r2SCAN+U gives the (001) surface plane of SrFe$_3$O(PO$_4$)$_3$ in P2$_1$/m (terminated by O over O and 2 O, from the bulk band edges) an electron affinity of 6.29 eV. r2SCAN+rVV10 gives the (100) surface plane of Ge$_3$SeS$_2$ in P2$_1$/m (terminated by Ge over Se and GeS, from the bulk band edges) an electron affinity of 3.91 eV. HSE06 gives the (101) surface of rutile MgF2 in P42/mnm (ending in F over Mg, from the bulk band edges) an electron affinity of 1.07 eV. r2SCAN predicts that the (100) surface of KCuO2 in Cmcm (ending in KCuO2 over KCuO2, from the bulk band edges) has an electron affinity of 3.20 eV. HSE06 predicts that the (100) surface plane of Tutton salt Rb$_2$Ni(SeO$_4$)$_2$·6H$_2$O (terminated by O over O and RbH$_3$, from the bulk band edges) has an electron affinity of 2.14 eV. r2SCAN gives the (001) surface plane of AgPtGaO$_4$ in Imma (terminated by half a layer of Ga over 2 O, from the bulk band edges) an electron affinity of 3.72 eV. r2SCAN+rVV10 predicts that the (100) surface plane of In$_2$SeS$_2$ in I4$_1$md (terminated by half a layer of S over In, from the bulk band edges) has an electron affinity of 3.98 eV. r2SCAN predicts that the (111) surface of Na2MgCl4 in Pbam (ending in 2 Cl over Na, from the bulk band edges) has an electron affinity of 1.69 eV.